Calculated properties

Compound  Theory  Remark  E$_{form}$ (ref. CH$_4$(g), H$_2$O(g), H$_2$(g)) [eV]
CCHO adsorbed on the Ru (0001) facet  optB88-vdW//rev-vdW-DF2  the same calculation in rev-vdW-DF2 missed its lab check  2.31